DFT results

- ordered Sn₀.₂₅Si₀.₇₅ (P3m1): DFT-LDA volume 22.8 Å^3/atom
- Ba₂Sc₄HfZrO₁₂ (Pm): MACE-MPA-0 (machine-learned potential) volume 13.1 Å^3/atom
- ordered InSb₀.₂₅As₀.₇₅ (P4̄3m): DFT (PBE) volume 31.3 Å^3/atom
- ScGa₂AlN₄ (P4̄2m): DFT (PBEsol) volume 11.8 Å^3/atom